r²SCAN shifted to the HSE06 gap gives rhombohedral LaSr2SbO6 [R-3, rhombohedral] a n_o(589 nm) of 1.93 and an index of refraction for c-polarized light (589 nm) of 1.89.
r²SCAN+rVV10 shifted to the HSE06 gap gives defect stannite ZnIn2Se4 [I-42m] a n_o(589 nm) of 2.86 and an index of refraction for c-polarized light (589 nm) of 3.00.
r²SCAN shifted to the HSE06 gap predicts that monoclinic Ag2Sr2F7 [C2/m, monoclinic] has a refractive index at 589 nm in a direction 27° from the a axis of 0.34, a n at 589 nm along the indicatrix axis 40° from the crystallographic c axis of 1.50 and a n (λ = 589 nm, E at 9° to b) of 1.63.
r²SCAN shifted to the HSE06 gap predicts that trigonal IrKRbF6 [P312, trigonal] has a n_o(589 nm) of 1.48 and an index of refraction for c-polarized light (589 nm) of 1.46.
r²SCAN shifted to the HSE06 gap + spin-orbit coupling gives KYTe2 [R-3m] a n_o(589 nm) of 2.82 and an index of refraction for c-polarized light (589 nm) of 2.53.
r²SCAN+rVV10 shifted to the HSE06 gap gives OsCl3F [Pmma] a RI at 589 nm (along a) of 2.20, a refractive index for 589 nm light polarised parallel to the b-axis of 2.48 and an index of refraction for c-polarized light (589 nm) of 2.43.
r²SCAN+rVV10 shifted to the HSE06 gap predicts that triclinic Bi5O7F [P-1, triclinic] has a n (λ = 589 nm, E at 36° to b) of 2.31, a n at 589 nm along the indicatrix axis 51° from the crystallographic c axis of 2.34 and a n (λ = 589 nm, E nearly ⊥ bc) of 2.42.
r²SCAN shifted to the HSE06 gap predicts that BaNb2O6 [C2/m] has a refractive index for 589 nm light polarised parallel to the b-axis of 1.97, a n at 589 nm along the indicatrix axis 13° from the crystallographic c axis of 1.99 and a refractive index at 589 nm in a direction 35° from the a axis of 2.10.
r²SCAN+rVV10 shifted to the HSE06 gap gives triclinic C10H14CuN2O6Se [P-1, triclinic] a refractive index at 589 nm in a direction 31° from the a axis of 1.57, a n at 589 nm along the indicatrix axis 11° from the crystallographic c axis of 1.89 and a n (λ = 589 nm, E at 47° to b) of 2.00.
r²SCAN+rVV10 shifted to the HSE06 gap predicts that triclinic C12H12Br4CuN2 [P-1, triclinic] has a n (λ = 589 nm, E at 44° to b) of 1.78, a n at 589 nm along the indicatrix axis 32° from the crystallographic c axis of 1.89 and a refractive index at 589 nm in a direction 38° from the a axis of 2.00.
r²SCAN+rVV10 shifted to the HSE06 gap predicts that trigonal Mg2PbRb3Cl9 [P-3m1, trigonal] has a n_o(589 nm) of 1.77 and an index of refraction for c-polarized light (589 nm) of 1.79.
r²SCAN+U+rVV10 shifted to the HSE06 gap gives monoclinic MnMgKCl6 [C2/c, monoclinic] a refractive index at 589 nm in a direction 31° from the a axis of 1.60, a n at 589 nm along the indicatrix axis 33° from the crystallographic c axis of 1.89 and a refractive index for 589 nm light polarised parallel to the b-axis of 1.95.
r²SCAN shifted to the HSE06 gap predicts that poitevinite (CuSO4·H2O) has a n (λ = 589 nm, E at 40° to b) of 1.64, a n at 589 nm along the indicatrix axis 11° from the crystallographic c axis of 1.69 and a refractive index at 589 nm in a direction 24° from the a axis of 1.73.
r²SCAN shifted to the HSE06 gap gives rhombohedral Pu3KRb2O12 [R-3m, rhombohedral] a n_o(589 nm) of 2.44 and an index of refraction for c-polarized light (589 nm) of 2.09.
r²SCAN shifted to the HSE06 gap predicts that orthorhombic La2OS2 [Pnma, orthorhombic] has a RI at 589 nm (along a) of 2.37, a refractive index for 589 nm light polarised parallel to the b-axis of 2.48 and an index of refraction for c-polarized light (589 nm) of 2.49.
r²SCAN+rVV10 shifted to the HSE06 gap gives orthorhombic RaH2Cl4 [Fddd, orthorhombic] a RI at 589 nm (along a) of 1.73, a refractive index for 589 nm light polarised parallel to the b-axis of 1.74 and an index of refraction for c-polarized light (589 nm) of 1.60.